{"compound": "the reaction CH3CH2OH* → CH3CH2O* + H* on Rh(111) precovered with 6.0 Cl per nm²", "system": "1.01 nm² cell", "method": "optB88-vdW//rev-vdW-DF2", "remark": "the same calculation in rev-vdW-DF2 missed its lab check on clean surfaces' barriers; any barrier to entering the layer is left out", "energy of the transition state relative to the gas-phase reactant [eV]": 0.17}
{"compound": "AlHI2(a) → AlHI(a) + I(a) on the Mo(110) facet", "method": "rev-vdW-DF2", "remark": "this method missed its lab check", "energy of the transition state relative to the gas-phase reactant [eV]": -4.02}
{"compound": "reaction Ru(cymene)(chd)* → Ru(cymene)* + chd* on Ru(0001) precovered with 5.0 H per nm²", "system": "1.59 nm² cell, chd: 1,3-cyclohexadiene, cymene: p-cymene", "method": "r2SCAN+rVV10//rev-vdW-DF2", "remark": "the same calculation in rev-vdW-DF2 missed its lab check on clean surfaces' barriers; the search may have missed a lower arrangement of the layer; the path may rise further; any barrier to entering the layer is left out; only an estimate, as no saddle converged", "energy of the transition state relative to the gas-phase reactant [eV]": -1.00}